Compound, Symmetry, Method, Re(ε) at 633 nm, Imaginary relative permittivity (2nk) at 633 nm
NbIr6Al5, Immm, r²SCAN, 9.0, 17
Hf2Co, "Pnma, #62", r²SCAN, 5.2, 22
L12 erbium trialuminide, -, r²SCAN, 6.7, 35
Pd5ZnAl2, Pbam, r²SCAN, -12, 23